Calculated properties

Within B3LYP, magnesium antimonide (P-3m1) is found to have a lattice parameter a of 4.607 Å and a unit-cell parameter c of 7.339 Å. Experiment gives it a = 4.573, c = 7.229 Å (D5_2).